Calculated properties

1. SmZnTl [P63/mmc]: r²SCAN free-carrier plasma frequency 3.18 eV, square root of the mean-square Fermi velocity 4.37 ×10⁵ m/s, product of electrical resistivity ρ and carrier mean free path λ 26.2 ×10⁻¹⁶ Ω m², min. plasma freq. 2.10 eV, maximum plasma frequency 3.60 eV, resistivity–mean free path product along the best axis 21.5 ×10⁻¹⁶ Ω m²
2. monoclinic ZnSnP4O12 [C2/c]: r²SCAN electron effective mass 1.50 m₀
3. monoclinic BiCdO2At [P21/m]: r²SCAN+rVV10 At-site Vzz 65.5 ×10²¹ V/m², At quadrupolar asymmetry parameter ηQ 0.26
4. sodalite-type Na4Ga3Ge3O12(BH4): r²SCAN 4p-projected electron count per Ge site in the occupied bands 1.0, germanium 4p band centre (filled states only, valence band top at zero) -3.22 eV, 1s-projected electron count per H site in the occupied bands 1.0, hydrogen 1s band centre (filled states only, valence band top at zero) -2.26 eV, 2p-projected electron count per B site in the occupied bands 3.0, boron 2p band centre (filled states only, valence band top at zero) -1.08 eV
5. tetragonal Ti2MoTc3 [P4/mmm]: r²SCAN Bader volume averaged over Ti sites 9.5 Å³, Bader volume averaged over Mo sites 14.1 Å³, Bader volume averaged over Tc sites 18.7 Å³
6. monoclinic TmHfF7 [P21]: r²SCAN energy separation ΔE to the next valence band 0.01 eV
7. orthorhombic LaCoSn2 [Cmcm]: r²SCAN Co-projected spin moment magnitude from a calculation with spin-orbit coupling 1.19 Bohr magnetons
8. tetragonal V4MoRu [P4/mmm]: r²SCAN unscreened intraband plasma energy 5.71 eV, lowest bare plasma energy over all polarisations 4.77 eV, first (lowest) plasmon energy 10.87 eV, solar absorptivity of the opaque material 35 %, visible transmittance T_vis at a film thickness of 10 nm 12 %, width of the hyperbolic frequency range 0.00 eV
9. monoclinic Ca2La2PdPt2 [C2/m]: r²SCAN N(EF) 0.50 per eV per atom
10. rhombohedral Ti2SbTe2 [R-3m]: r²SCAN+rVV10 Bader volume averaged over Ti sites 11.4 Å³, Bader volume averaged over Sb sites 31.0 Å³, Bader volume averaged over Te sites 36.2 Å³
11. monoclinic Na2HgIn2Cl6 [C2/m]: r²SCAN+rVV10 unsigned quadrupole coupling constant (QCC) of In 311 MHz, highest zero-field quadrupole resonance frequency of the In nuclei 51.8 MHz
12. monoclinic RbKCO3 [C2/c]: r²SCAN dE_g/dP 178 meV/GPa, computed bandgap volume deformation potential αV -5.83 eV, computed dE_g^dir/d ln V -5.83 eV, bulk modulus of elasticity 32.7 GPa